Computed values

Q: What does rVV10 give for a Si_As center in As1 S2 Sb2 (C2/m, No. 12) (1 in every 6 substituted)?
A: The near-Fermi-level density of states (DOS, window half-width ≈ 0.4 eV) is 0.251 states/eV per atom.

Q: What does HSE give for Ge1 Hf3 O8 (I-42m, No. 121)?
A: The computed largest gap near EF is 6.384 eV and the computed gap between the highest occupied and lowest unoccupied levels is 6.384 eV.

Task: estimate the HSE result for Al1 Au4(1 1 0) (I4/m, No. 87) (t_film = 10.2 Å) (remark: doubtful: it includes the strain energy of another functional's geometry).
Answer: surface energy γ 0.8 J m⁻²

Q: What does PBEsol+DMFT give for La1 Mn2 N1 Si1 (Cmcm, No. 63) (remark: not the ground state)?
A: The max. long-lived d moment (PM state) is 1.528 μB, the largest unscreened (instantaneous) d-shell local moment is 2.482 μB and the quasiparticle mass enhancement is 3.135.

Task: estimate the HSE result for Ba5 Ga1 Mg4(1 0 1) (P4/mmm, No. 123) (t_film = 8.1 Å) (remark: doubtful).
Answer: near-Fermi-level density of states (DOS, window half-width ≈ 0.2 eV) 0.950 states/eV per atom

Task: estimate the LDA result for Al1 As2 Ga3 Sb2 (Amm2, No. 38).
Answer: volume per atom 27 Å3/atom

Q: What does HSE give for Ge2 La3 Pt4(0 1 0) (C2/m, No. 12) (t_film = 4.3 Å)?
A: The computed band gap Eg is 0.0 eV.

Task: estimate the r²SCAN result for a Cd_In center (12-fold site) in Ag7 Cu2 In3 (Pm, No. 6) (1 in every 9 substituted).
Answer: lattice parameter along the a axis 4.976 angstrom, length of lattice vector b 9.439 angstrom, unit cell dimension c 5.103 angstrom, average distance from the dopant site to its 12 nearest neighbors 2.955 angstrom and relative change in volume per atom -0.394 %

Task: estimate the PBEsol+SOC result for B4 Os1 Pu1 (Cmmm, No. 65) (remark: not the ground state).
Answer: magnetic moment per atom 0.6 Bohr magnetons per atom

Q: What does r²SCAN give for Ba2 P1 Sb1 Sn1(0 1 0) (P21/m, No. 11) (t_film = 6.9 Å)?
A: The ionisation energy is 3.6 eV.

Task: estimate the PBEsol+DMFT result for Pd1 Sb1 Sr1(11-20) (P-6m2, No. 187) (t_film = 11.3 Å).
Answer: max. long-lived d moment (PM state) 0.016 μB, largest unscreened (instantaneous) d-shell local moment 0.597 μB and quasiparticle mass enhancement 1.005

Task: estimate the LDA result for Co1 Sn4 (Ccce, No. 68).
Answer: near-Fermi-level density of states (DOS, window half-width ≈ 0.2 eV) 0.439 states/eV per atom

Q: What does GGA-PBEsol give for the (100) surface of Ag2ClBr (Fmm2) (5.6 Å film)?
A: The surface energy γ is 0.1 J m⁻².

Q: What does MS0 give for Ir2 Sn1 U2 (P4/mbm, No. 127)?
A: The magnetic moment per atom is 0.3 Bohr magnetons per atom.

Task: estimate the HSEsol result for the (101) surface of LaCu2Zn4 (I4/mmm) (8.0 Å film).
Answer: WF 4.5 eV

Task: estimate the r²SCAN+SOC result for a Ta_W center in O6 Ra2 Sc1 W1 (Fm-3m, No. 225) (1 in every 4 substituted).
Answer: energy of substitution -3.4 eV